{"compound": "dried amorphous SiO2, with strained, exposed Si and 1.4 free OH per nm²", "system": "C atom (bonded to O and 2 C) of intact adsorbed acetone, coverage 0.69 per nm²", "method": "HSE06 ΔSCF on r²SCAN+rVV10 geometries", "remark": "its lab check passed, but had no case like this; one small patch, and a learned potential made the glass; the surface is metastable, as it has a lower form; at best metastable, as a reacted form is lower; less sure, as electrons probably drifted into a level that the hole pulls down", "EB(C 1s) (adsorbate-free surface E_vac = 0, calibrated to one experimental line) [eV]": 295.37}